At the PET-OMat-S (machine-learned potential) level, monoclinic In2GaBP4 [Pm, No. 6] (remark: without LO-TO splitting) shows a top optical phonon of 646 cm⁻¹.

According to PET-OMat-S (machine-learned potential), Ir5RhSi4 [C2/m] (+3.6% biaxial strain in the (001) plane) (remark: without LO-TO splitting) has a top optical phonon of 430 cm⁻¹.

At the PBEsol level, orthorhombic Pb3SnC2Ge2 [Pmm2, No. 25] (biaxial ε∥ = +0.8%, (001) plane) (remark: without LO-TO splitting) shows a top optical phonon of 467 cm⁻¹.

According to PBEsol, monoclinic InAg8Au2Sb [C2/m, No. 12] (P = 2.5 GPa) (remark: without LO-TO splitting) has a top optical phonon of 172 cm⁻¹.

According to PBEsol, tetragonal AlInAu2Pd2Ti2 [P-4m2, No. 115] (remark: without LO-TO splitting) has a top optical phonon of 279 cm⁻¹.

According to r2SCAN, AuGaTe2 [I-42d] (remark: without LO-TO splitting) has a top optical phonon of 198 cm⁻¹.

At the PBEsol level, trigonal YLiTe2 [P-3m1, No. 164] (remark: without LO-TO splitting) shows a top optical phonon of 300 cm⁻¹.

According to r2SCAN, LaMo2Si2C [P4/mmm] (remark: without LO-TO splitting) has a top optical phonon of 505 cm⁻¹.

According to PET-OMat-S (machine-learned potential), hexagonal IrNaTe2 [P63/mmc, No. 194] (biaxial ε∥ = +1.5%, (0001) plane) (remark: without LO-TO splitting) has a top optical phonon of 167 cm⁻¹.

According to GAM, rhombohedral AlIn6As6Sb [R3m, No. 160] (remark: without LO-TO splitting) has a top optical phonon of 328 cm⁻¹.

According to HISS, tetragonal titanium arsenide (TiAs) [P4/nmm, No. 129] (remark: without LO-TO splitting) has a top optical phonon of 281 cm⁻¹.

At the PBEsol level, orthorhombic NbTaLi2O6 [Amm2, No. 38] (biaxial ε∥ = +1%, (001) plane) (remark: without LO-TO splitting) shows a top optical phonon of 873 cm⁻¹.

According to PET-OMAD-S+D3(BJ) (machine-learned potential), monoclinic HgTi2Cl4 [C2/m, No. 12] (P = 1.5 GPa) (remark: without LO-TO splitting) has a top optical phonon of 397 cm⁻¹.

According to PBEsol, rhombohedral IrLaAs2 [R-3m, No. 166] (remark: without LO-TO splitting) has a top optical phonon of 220 cm⁻¹.

At the r2SCAN level, cubic Ga4InMgO8 [F-43m, No. 216] (remark: without LO-TO splitting) shows a top optical phonon of 655 cm⁻¹.

According to r2SCAN, orthorhombic SnPd3 [Pmmn, No. 59] (remark: without LO-TO splitting) has a top optical phonon of 202 cm⁻¹.